Simulation summary

Task: estimate the MS-PBEl result for ZrTiNi2Au2Al2 (P3m1, trigonal).
Answer: density of states within about 0.2 eV of the Fermi level 0.499 states/eV per atom